DFT results

hafnium zirconium selenide (HfZr3Se8) (P1) by GFN1-xTB (tight binding) -> atomic volume 23.7 Å^3/atom
cubic caesium calcium chloride by r²SCAN (remark: without LO-TO splitting) -> ω_max(Γ) 270 cm^-1